Simulation summary

compound, system, theory, remark, Rh 4d AO contribution to the ionized MO (vertical ionization) [%], N 2p AO contribution to the ionized MO (vertical ionization) [%]
gaseous Rh(NMe2)2, name: bis(dimethylamido)rhodium, ωB97M-V//ωB97X-D3(BJ), spin-contaminated, 46, 15